When amorphous indium zinc oxide (In:Zn = 1:5 in atomic ratio) with interstitial chlorine (charge -1, as a chloride ion, with Cl bonded to Zn at 2.44 Å, Zn at 2.59 Å, In at 2.72 Å, Zn at 2.78 Å) is calculated with DFT (r2SCAN) (remark: a learned potential made the glass), the maximum harmonic wavenumber ν̃_max of the defect atoms, host held fixed is 244 cm-1 and the net atomic charge of that Cl from Bader analysis is -0.68 e.
We ran r2SCAN+rVV10 on the reaction Mg(C5H5)2(g) → MgC5H5* + C5H5* (dissociative adsorption; MgC5H5 goes to the As atom and C5H5 to the Al atom) at two bonded surface atoms (bare Al and bare As) on clean AlAs(110) (1.36 nm² cell) (remark: this method missed its lab check on barriers; the saddle covers only part of the step) and found that its ΔE‡ (from the adsorbed state) is 0.12 eV and its saddle-point energy relative to the separated reactants is -0.95 eV.
When an O atom (of a hydroxyl; neighbours Ga at 1.90 Å (which has 4 O), In at 2.25 Å (6 O); H at 0.988 Å; 0.99 Å from the defect) at interstitial H (charge -1; as a hydroxyl; nearest metals Ga at 2.4 Å, In at 2.6 Å, Ga at 2.7 Å, Zn at 2.8 Å and In at 3.3 Å) in amorphous InGaZnO4 is calculated with HSE06 ΔSCF on r2SCAN geometries (remark: a learned potential made the glass; it may ionize in a larger cell; metals trap two of the electrons, and in HSE06 such forms are almost never as stable as charge +1; without the cell's charged background, about 0.2 eV higher per unit of positive charge), the O 1s core-level shift (CLS) from the mean O binding energy in the pristine film is 1.41 eV.
We ran transition-state theory on optB88-vdW//r2SCAN+rVV10 on MoO2Cl2 adsorbed on TiN(111), with a full layer of O in the places of the next N, and H on one O in three (0.93 nm² cell, gas at 10 Pa) (remark: not checked against measurements; crowded by its periodic images; the adsorbed molecule is an ion) and found that its log₁₀ of the equilibrium fractional surface coverage of the undissociated molecule at 250 °C, reactions excluded is -2.4.
We ran PBE0-D3(BJ)/SMD//B3LYP-D4 on Si–F cleavage through NH3-assisted water attack on Si(OH)3-F in aqueous solution (1 M etchant, 3 more waters treated explicitly, associative channel) (remark: this method missed its lab check) and found that its Gibbs free energy of activation ΔG‡ at 25 °C for the greatest climb from the reactants or any previously reached minimum is 38.3 kJ mol⁻¹ and its lg(k/s⁻¹) per bond from Eyring theory at 25 °C and c(etchant) = 1 mol/L is 6.1.
When Sc migration by the vacancy mechanism in wurtzite GaN in P63mc (path: the lowest for long-range travel within one plane, on Ga's site, paired with a vacancy of Ga, charge -3) is calculated with DFT (r2SCAN) (remark: a rival form or path lies close; not checked against measurements), the migration volume (positive if pressure raises the barrier) is -2.0 Å3, the slope of migration energy vs. tensile biaxial strain in the (001) plane is 106 meV/%, the minimum strain derivative of the migration barrier over orientations, uniaxial stress along [100] (tensile strain positive) is -22 meV/% and the max. dE_m/dε over orientations (uniaxial stress ∥ [100], tensile ε > 0) is 137 meV/%.
When SrPt2As2 in P4/nmm (r2SCAN structure) is calculated with DFT (r2SCAN), the a-axis ρ₀λ figure of merit in the constant-mean-free-path approximation is 12.0 ×10⁻¹⁶ Ω m², the ρ₀λ product along c (constant mean free path approximation) is 45.1 ×10⁻¹⁶ Ω m² and the constant-mean-free-path ρλ (harmonic mean over the three principal axes) is 15.9 ×10⁻¹⁶ Ω m².
We ran rev-vdW-DF2 on atomic Si adsorbed on Si-terminated CoSi2(111) and found that its shortest silicon-silicon bond from adsorbate to surface is 2.55 angstrom and its closest Si(ads)–Co(surf) contact is 2.76 angstrom.
We ran BEEF-vdW on rev-vdW-DF2 geometries on an ordered monolayer of the phosphonic acid C12H27O3P (R-PO(OH)2 → RPO3H* + ½ H2, R = dodecyl) on clean copper (100) surface (grafting density 4.51 molecules/nm², 2 per simulation cell) (remark: not checked against measurements) and found that its reaction energy per molecule relative to the uncoated surface and gas-phase molecules (negative = favorable) is -2.03 eV and its work function of the bare surface is 4.73 eV.
When the reaction O-H* + SiMe2(nBu)(NMe2) → O-SiMe2(nBu)* + HNMe2 (SiMe2(nBu)(NMe2) = butyl(dimethylamino)dimethylsilane) on methyl-terminated amorphous SiO2 with residual OH (2.8 Si-CH3 and 1.4 OH per nm²), a model of SiOCH (surface cell area 1.45 nm², p = 10 Pa) is calculated with transition-state theory on ωB97M-V//r2SCAN+rVV10 (remark: r2SCAN+rVV10 missed its lab check on sticking probabilities; one patch of a glass that a learned potential made; the slab may have a lower form), the log10 of the net turnover frequency in s⁻¹ at 150 °C, neglecting competing reactions is 1.2, the log10 of the net turnover frequency in s⁻¹ at 250 °C, neglecting competing reactions is 0.2, the log10 of the net turnover frequency in s⁻¹ at 350 °C, neglecting competing reactions is -0.4 and the log10 of the net turnover frequency in s⁻¹ at 450 °C, neglecting competing reactions is -0.8.
When the reaction Mo((CH3)3CN)2(CH3)Cl* → Mo((CH3)3CN)2Cl* + CH3* on Mo(110) is calculated with rev-vdW-DF2 (remark: this method missed its lab check; a ligand is bound by another atom than usual; further bonds break past the saddle), the intrinsic activation energy of the surface step, from the adsorbed reactant is 0.18 eV.
When the aqueous cleavage of the Si-Ge bond of SiH-Ge at a corner of a ten-atom cage cut from silicon and capped with H, as on a (111) face, with Si elsewhere (a cluster model of SiGe) by OH⁻ (3 extra explicit H2O, [etchant] = 1 M, direct route, no adduct) is calculated with ωB97M-V/SMD//B3LYP-D4 (remark: this method missed its lab check), the electronic energy ΔE of the prereaction complex referenced to the free reactants is -25.2 kJ mol⁻¹, the electronic energy of the first transition state relative to the separated reactants (Si-O forms, Si-Ge breaks and H transfer) is -0.9 kJ/mol, the electronic energy of the post-cleavage intermediate (new group on the central atom) minus the sum of the electronic energies of the isolated reactants is -61.6 kJ mol⁻¹, the electronic energy of the hydrogen-transfer transition state (TS2) referenced to the infinitely separated reactants is -10.7 kJ mol⁻¹ and the electronic energy ΔE of the product complex referenced to the free reactants is -87.6 kJ mol⁻¹.
We ran r2SCAN molecular dynamics on the recoil ejection of Cl from the surface of bare p(2×2) buckled-dimer (100) surface of silicon modified by adding 3.4 chlorine atoms per square nanometer (Cl recoil perpendicular to and away from the surface, outermost site, 1 Cl–Si surface bond, cell area 1.18 nm², 0 K) (remark: not checked against measurements) and found that its estimated kinetic energy remaining in the outward motion of Cl once free of the surface, given a recoil of 5.085 eV is 0.04 eV and its estimated kinetic energy remaining in the outward motion of Cl once free of the surface, given a recoil of 5.998 eV is 1.29 eV.
When vacancy-compensated Ca-doped Hf0.5Zr0.5O2 in the antipolar Pbca structure, 3.12% Ca on cation sites, 1.56% V_O on O sites (film constrained in plane to the (111) net of the polar phase, biaxially strained by +1%, own lowest-energy orientation, alloy modeled by one Zr16Hf15CaO63 SQS) is calculated with r2SCAN+rVV10, the CN_eff(Ca) is 6.1, the average length of bonds to Ca is 2.320 angstrom, the CN_eff(Hf) is 6.7, the average length of bonds to Hf is 2.137 angstrom, the CN_eff(Zr) is 6.7 and the average length of bonds to Zr is 2.155 angstrom.
We ran r2SCAN+rVV10 on a substrate-free ZrO2 film with a thickness of 8 cation layers, cut parallel to the (011) plane of the polar Pca21 crystal (biaxially strained by +1.5%, positive and negative faces capped with OH⁻ and H⁺ respectively, 1 of each per 39 Å² cell, polar axis [001]) (remark: not checked against measurements) and found that its interlayer spacing between cation layers 7 and 8 (numbered from the positively polarized surface) is 1.569 angstrom.
We ran optB88-vdW//rev-vdW-DF2 on CO(ads) on Ru(0001) (slab area 1.02 × 10⁻¹⁴ cm² per cell) (remark: the surface itself rearranges; at best metastable in rev-vdW-DF2; a forced packing, past saturation) and found that its average adsorption energy per adsorbate at a coverage of 19.6 nm⁻² (negative if bound) is -0.30 eV.
We ran DD-PBE0 on HSE06 geometries on V_O in monoclinic Ga2O3 (charge +1, spin 1/2, on the O site with 3 Ga at a mean 1.91 Å, about Cs symmetry, nucleus: Ga with 5 O at 1.90 to 2.03 Å, 3.49 Å from the atom with the most spin, mean of 2 alike) (remark: this charge is never the stable one) and found that its e²qQ/h for ⁶⁹Ga is 28.7 MHz and its integrated spin magnetization in the atom's Voronoi volume is 0.070 electrons.
When N(CH3)2 adlayer on the Al-terminated θ-CuAl2(001) surface (slab area 1.46 × 10⁻¹⁴ cm² per cell) is calculated with rev-vdW-DF2 (remark: the surface itself rearranges), the WF at 4.8 per nm² is 2.85 eV, the average net Bader charge on each adsorbate at 4.8 nm^-2 is -0.89 e, the WF at 5.5 per nm² is 3.11 eV and the average net Bader charge on each adsorbate at 5.5 nm^-2 is -0.86 e.
When the gas-phase ion-pair formation e⁻ + GaPhCl2 → GaCl2⁻ + Ph⁺ + e⁻ is calculated with B2GP-PLYP-D3(BJ)//ωB97X-D3(BJ) (remark: not checked against measurements), the reaction threshold energy from thermochemistry at 0 K is 8.91 eV.
When the gas-phase reaction BiMe2(OiPr) → BiMe2 + OiPr is calculated with PBE0-D3(BJ) (remark: not checked against measurements), the bond dissociation enthalpy (BDE) at 298 K is 244.2 kJ mol⁻¹ and the reaction entropy at 298 K and 1 bar is 174 J/(mol K).
When substitutional Ge on the B site next to V_N in suspended monolayer h-BN is calculated with hybrid DFT (HSE06) (remark: such sites, shapes and spins missed their lab check), the N_↑ − N_↓ (q = 0) is 0.0 μB, the shortest Ge–N bond length, charge state 0 is 1.88 angstrom, the net atomic charge of Ge from Bader analysis, charge state 0 is 1.08 e, the N_↑ − N_↓ (q = -1) is 1 μB, the shortest Ge–N bond length, charge state -1 is 1.92 angstrom and the net atomic charge of Ge from Bader analysis, charge state -1 is 0.88 e.
When cleavage along the (01-12) plane of AlN in P6_3mc (wurtzite structure, a corrugated cut whose sides interlock by 0.61 Å, with N outermost on both sides) is calculated with r2SCAN+rVV10 on r2SCAN geometries (remark: not checked against measurements; may depend on the slab's thickness; this cut was chosen for its relaxed work, and a flat one may break fewer bonds), the sum of the unrelaxed surface energies of the two cleavage faces (γ_1 + γ_2) is 9.49 J/m2.
We ran r2SCAN+rVV10 with spin–orbit coupling on Ta on Pt's site in free-standing monolayer 1T-PtSe2 (remark: such values missed their lab check) and found that its charge-state transition level (0/+) referenced to the VBM is 0.67 eV, its charge-state transition level (0/+) under the CBM is 0.73 eV, its defect level ε(+1/0) with respect to the vacuum level is -5.09 eV, its charge-state transition level (-/0) referenced to the VBM is 1.51 eV, its charge-state transition level (-/0) under the CBM is -0.11 eV and its defect level ε(0/-1) with respect to the vacuum level is -4.24 eV.
We ran binary-encounter-Bethe (BEB) theory on Hartree-Fock orbitals with an ωB97M-V threshold on gaseous In(NEtMe)2 (name: bis(ethylmethylamido)indium) (remark: not checked against measurements; its ionization threshold is unsure) and found that its Maxwellian electron-impact ionization rate coefficient at T_e = 2 eV is 1.1e-15 m³/s, its Maxwellian electron-impact ionization rate coefficient at T_e = 3 eV is 6.4e-15 m³/s, its Maxwellian electron-impact ionization rate coefficient at T_e = 5 eV is 3.6e-14 m³/s and its Maxwellian electron-impact ionization rate coefficient at T_e = 10 eV is 1.7e-13 m³/s.
We ran RPBE//rev-vdW-DF2 on Ir(cyclo[CCH2CH2CHCHCH2CH2CH])(MeCp) adsorbed on Ir(111) precovered with 5.0 O per nm² (slab area 1.61 × 10⁻¹⁴ cm² per cell) (remark: the same calculation in rev-vdW-DF2 missed its lab check on clean surfaces) and found that its formation energy referenced to solid Ir and gas-phase CH4 and H2 is 17.48 eV and its adsorption energy penalty vs. the clean surface (positive = weaker binding) is 0.99 eV.
When the reaction OctSH → C8H17S* + H* (OctSH = 1-octanethiol) on bare W(110) (1.48 nm² cell) is calculated with r2SCAN+rVV10 (remark: crowded by its periodic images), the d_TS(S–H) of the bond cleaved in the reaction is 1.43 angstrom and the TS imaginary frequency (lower bound) is 72 cm-1.
When dissociative electron capture by gaseous SnF3Cl to give SnF2Cl⁻ and atomic fluorine is calculated with ωB97M-V//ωB97X-D3(BJ) (remark: not checked against measurements), the reaction threshold energy from thermochemistry at 0 K is 0.44 eV.
When the reaction Si-H + H2 → Si-H + H2 of one molecule with one Si-H bond in silicon (amorphous, hydrogenated, 10 at.% H, cell formula H12Si108) (at one 1.5 Å bond picked for a low product, with the attacked Si bonded to 1 H and 3 Si, and the leaving H to 1 Si) is calculated with r2SCAN+rVV10 (remark: barely checked against measurements; a learned potential made the glass; other bonds change too; probably about 0.2 eV too low, to judge by coupled cluster on molecules), the activation energy E_a from the lowest-energy pre-reaction state at the bond is 2.56 eV.
We ran DFT (r2SCAN) on an O atom (bonded to 1 In and 2 Ga; 3.68 Å from the defect) at an O vacancy holding one H (charge -1; as H on metal; the missing O was bonded to 1 In, 1 Ga and 2 Zn; nearest metals In at 1.8 Å, Zn at 2.0 Å, Zn at 2.3 Å, Ga at 2.7 Å and Ga at 3.5 Å) in In-Ga-Zn oxide (amorphous, 2:1:1 metal atomic ratio) (remark: such values missed their lab check; a learned potential made the glass; it may ionize in a larger cell; metals trap two of the electrons, and in HSE06 such forms are almost never as stable as charge +1) and found that its electric quadrupole coupling constant C_Q of the O-17 nucleus is 3.56 MHz and its EFG asymmetry parameter η is 0.71.
We ran DFT (r2SCAN) on interstitial O2 in amorphous In-Zn-O (In:Zn = 1:3) (adjacent to a void, where the charge 0 state is a triplet O2 molecule with one O bound to Zn (2.30 Å) and one bound to no metal) (remark: a learned potential made the glass; not checked against measurements, and a related check on crystals missed; one site in one model) and found that its charge-state transition level (2-/0) under the CBM is 0.23 eV, its charge-state transition level (-/0) under the CBM is 0.34 eV and its charge-state transition level (2-/-) under the CBM is 0.13 eV.
When the reaction Ta(N(CH3)2)5(g) + 3/2 [AlI3]2(g) + 2 H2(g) → Al3Ta(s) + 5 CH3NCH2(g) + 9 HI(g) is calculated with optB88-vdW//rev-vdW-DF2 (remark: this method missed its lab check, putting depositions too far uphill), the electronic energy of reaction is 16.34 eV, the free energy change of the reaction at 200 °C, 1 bar of each gas is 8.29 eV, the free energy change of the reaction at 300 °C, 1 bar of each gas is 6.86 eV and the free energy change of the reaction at 400 °C, 1 bar of each gas is 5.44 eV.
When an intermediate of the gas-phase ligand exchange TiI4 + AlH(CH3)2 → TiHI3 + Al(CH3)2I (singlet, with both the old and the new bonds) is calculated with ωB97X-D3(BJ), the titanium–iodine distance for the bond that the reaction cleaves is 2.68 angstrom, the Mayer bond order of the Ti–I bond broken in the reaction is 0.87, the aluminum–hydrogen distance for the bond that the reaction cleaves is 1.68 angstrom, the Mayer bond order of the Al–H bond broken in the reaction is 0.40, the titanium–hydrogen distance for the bond that the reaction forms is 1.80 angstrom and the Mayer bond order of the Ti–H bond formed in the reaction is 0.51.